Computed values

PBEsol predicts that Cu2SiS2Se (Imm2) (remark: without LO-TO splitting) has a highest zone-center phonon of 532 cm-1.
PBEsol predicts that Ta8Nb5 (P-1) (remark: without LO-TO splitting) has a highest zone-center phonon of 192 cm-1.